Computed values

Within EAM (force field), Ti2FeAl3 intermetallic in R-3m (remark: doubtful: it relaxed to a cell whose proportions differ from the given one's by over 8%) is found to have a volume of 16 Å³ per atom. zirconium titanium sulfide (ZrTiS6) in Pm was studied in rVV10, where its volume equals 20 Å³ per atom. Within MS0, MgZrFe4 in F-43m is found to have a density of states within about 0.2 eV of the Fermi level of 0.794 states/eV per atom, a spin polarisation near the Fermi level of -37.29 % and a largest spin moment on one atom of 1.926 μB. VMnSe2 in P-4m2 was studied in rVV10, where its volume equals 20 Å³ per atom. pyrochlore indium pyrosilicate was studied in PBEsol, where its formation energy equals -2.3 eV per atom. WSb2 in I4/mcm was studied in LDA, where its density of states within about 0.4 eV of the Fermi level equals 0.662 states/eV per atom. Co4GeSi in P4/mmm was studied in MS0, where its calculated band gap equals 0.0 eV. Sn4TeSeS6 in R3m was studied in HSE06, where its formation energy equals -0.4 eV per atom. Sn4SiGe3 in R3m was studied in PET-OMat-S (machine-learned potential), where its volume equals 30 Å³ per atom. BaCuO2 in P4/mmm was studied in PBEsol+D4, where its lowest optical phonon at the zone centre (negative if imaginary) equals 138.8 cm⁻¹. half-Heusler ZrNiGe in F-43m was studied in SG4, where its bulk modulus equals 153 GPa. Within TASK, CaAcGaO4 in I4mm is found to have a calculated band gap of 4.9 eV. B2BrI5 in Pm (at 6 gigapascals) was studied in r²SCAN+D3(BJ), where its lowest optical phonon at the zone centre (negative if imaginary) equals 51.84 cm⁻¹. Within r²SCAN+SOC, Cd3In2GaP3Se3 in Cm is found to have a hole mass (harmonic mean over directions) of 0.188 m_e and an energy of mixing from CdInPSe and CdGaPSe in the R3m structure of -2.781 meV/atom. CaPdRuGe2 in I-4m2 was studied in HISS, where its calculated band gap equals 0.0 eV. Within SevenNet-l3i5 (machine-learned potential), magnesium yttrium sulfide (MgY2S3) in P-3m1 is found to have a formation energy of -1.7 eV per atom. Sc4P3Se in I4/mmm was studied in r2SCAN, where its density of states within about 0.2 eV of the Fermi level equals 0.229 states/eV per atom. Within HSE06, Cs2ThBr5I in I4mm is found to have a calculated band gap of 4.9 eV. Within PET-OMat-S (machine-learned potential), Rh3NiGa2 intermetallic in P-3m1 (sheared by +1.5% between the [0001] and [11-20] axes) (remark: without LO-TO splitting) is found to have a highest zone-center phonon of 233 cm⁻¹. FeRh2In intermetallic in P4/mmm (-3% axial strain in the [100] direction) was studied in HSE06 (remark: without LO-TO splitting), where its highest zone-center phonon equals 264 cm⁻¹. Within HSE06, ruthenium nickel platinum oxide (Ru2NiPtO8) in Immm (constrained to the Ru2PdPtO8 lattice) is found to have a magnetic moment of 0.2 μB per atom. gallium aluminum nitride (GaAl4N5) in I-4 (at 5 gigapascals) was studied in r2SCAN, where its volume equals 10 Å³ per atom. Within HSE06, Cd3ZnS2Te2 in P3m1 is found to have a lowest optical phonon at the zone centre (negative if imaginary) of 26.10 cm⁻¹. MgHg5Se4Te2 in P3m1 was studied in LDA, where its formation energy equals -0.3 eV per atom.